Simulation summary

Q³ α-cristobalite SiO2(101) surface (4.9 SiOH nm⁻²), band of the O-H stretch of weakly hydrogen-bonded OH bonded to Si (one mode per cell) at the reacting site after the step Si-O-H* + HfCl4 → Si-O-HfCl3* + HCl (earlier: SiCl4 binds at O-H and loses Cl as HCl, then H2O replaces the grafted group's Cl with OH, releasing HCl (three times)), simulation cell of 1.6 nm²
functional: r2SCAN+rVV10
remark: the product may have lower forms
mean length of the bonds involved in the stretch: 0.973 Å
longitudinal Cartesian force constant between the bonded atoms: 44.4 eV/Å²
hydrogen-to-chlorine distance in the hydrogen bond: 2.37 Å